Calculated properties

C₁₁H₁₂Cl₃N₂O₂PS (P-1) / hybrid DFT (HSE06) / computed band gap: 4.26 eV
BaGdAuS3 (Cmcm) / hybrid DFT (HSE06) / computed band gap: 2.46 eV
Sr2ZnPtO6 (R-3) / hybrid DFT (HSE06) / computed band gap: 0.57 eV
K₂CdCl₃F (Immm) / hybrid DFT (HSE06) / computed band gap: 5.07 eV
silver cadmium fluoride Ag₃CdF₇ (Cm) / hybrid DFT (HSE06) / computed band gap: 0.47 eV
strontium magnesium copper phosphide Sr₃Mg₂Cu₂P₄ (P-3m1) / hybrid DFT (HSE06) / computed band gap: 0.98 eV
Y2CrRuO7 (Imma) / hybrid DFT (HSE06) / computed band gap: 0.59 eV
Au₃SiBi (Pmn2₁) / hybrid DFT (HSE06) / computed band gap: 0.00 eV
strontium copper phosphide Sr₂CuP₂ (C2/m) / hybrid DFT (HSE06) / computed band gap: 0.38 eV
La2YP3 (P-3m1) / r2SCAN+rVV10 / computed band gap: 0.00 eV
Mn3Nb(PO4)6 (R3) / r2SCAN+U / computed band gap: 0.00 eV
AgPSe₄ (C2/c) / hybrid DFT (HSE06) / computed band gap: 1.15 eV
calcium nickel platinum phosphide Ca₂Ni₃PtP₄ (P-4m2) / hybrid DFT (HSE06) / computed band gap: 0.00 eV
Zn₂GeBr₆ (C2/c) / r2SCAN+rVV10 / computed band gap: 3.03 eV
C₁₃H₇ClF₃NO₂S (P-1) / hybrid DFT (HSE06) / computed band gap: 2.95 eV
intermetallic BaCa₂Zn (I4/mmm) / DFT (r2SCAN) / computed band gap: 0.00 eV
RbMgAsO₄·6H₂O (Pmn2₁) / hybrid DFT (HSE06) / computed band gap: 6.32 eV
intermetallic Ba₃RhSn₃ (C2/m) / DFT (r2SCAN) / computed band gap: 0.00 eV
Cs₂PuI₄Br₂ (C2/m) / hybrid DFT (HSE06) / computed band gap: 1.51 eV
PbSn(PO₄)₂ (P2₁/c) / hybrid DFT (HSE06) / computed band gap: 5.70 eV
KCoTaSe3 (P21/m) / hybrid DFT (HSE06) / computed band gap: 0.78 eV
NaPuCl5 (C2/c) / hybrid DFT (HSE06) / computed band gap: 2.37 eV
Y₆SbP₂Te₃ (C2/m) / r2SCAN+rVV10 / computed band gap: 0.00 eV
EuSeO₄ (Cmcm) / DFT (r2SCAN) / computed band gap: 0.00 eV
La3AsO3 (C2/m) / hybrid DFT (HSE06) / computed band gap: 1.69 eV
Sr₅As₃H (P6₃/mcm) / hybrid DFT (HSE06) / computed band gap: 1.25 eV
intermetallic La₂Ni₉Al (Cmmm) / DFT (r2SCAN) / computed band gap: 0.00 eV
YbAl2S4 (Cccm) / hybrid DFT (HSE06) / computed band gap: 3.26 eV
Ca4BiSbO (I4mm) / hybrid DFT (HSE06) / computed band gap: 1.50 eV
C16H15ClN2OS (P-1) / r2SCAN+rVV10 / computed band gap: 2.98 eV
BaDyFe2O5 (Pmma) / hybrid DFT (HSE06) (remark: 4f levels left out) / computed band gap: 1.94 eV
sodium magnesium indium chloride Na₃MgIn₃Cl₈ (R-3m) / hybrid DFT (HSE06) / computed band gap: 3.07 eV